Calculated properties

According to r2SCAN+rVV10, the band of the O-H stretch of weakly hydrogen-bonded OH bonded to Si (the lower in wavenumber of 2 such; 3 modes per cell) at the reacting site before the step O-H* + Hf(OMe)4 → O-Hf(OMe)3* + MeOH on alpha-cristobalite SiO2 (101) surface carrying 4.9 × 10¹⁴ single silanols/cm² (1.6 nm² cell) has an average length of the stretching bonds of 0.968 Å, an axial component of the bond's Cartesian interatomic force constant of 47.1 eV/Å² and a H-bond contact distance between H and O of 2.30 Å.